Computed values

| compound | space group | functional | result | observed |
|---|---|---|---|---|
| orthorhombic CoZnGa | Pmmm, orthorhombic | r2SCAN meta-GGA | average Bader charge of Co -0.36 e; average Bader charge of Zn 0.18 e; average Bader charge of Ga 0.18 e | - |
| skutterudite IrSb<sub>3</sub> | - | r2SCAN meta-GGA | electron effective mass m* 0.16 m₀ | electron mass 1.51 m_e |